Computed values

Q: What does PET-OMat-S (machine-learned potential) give for tetragonal Mo3Ru4Ti (I4/mmm, #139) (remark: without LO-TO splitting)?
A: The top optical phonon is 274 cm-1.

Q: What does r2SCAN+D3(BJ) give for triclinic C3H10Cl2N2O4 (P-1, #2) (remark: doubtful: it includes the strain energy of another functional's geometry)?
A: The energy of formation is -0.2 eV/atom.